DFT results

crystal	symmetry	theory	g(EF) [per eV per atom]
intermetallic Rh3PdSn4	No. 6	r2SCAN meta-GGA	0.41
Sr2CeI6	C2/m	r²SCAN+rVV10	0.43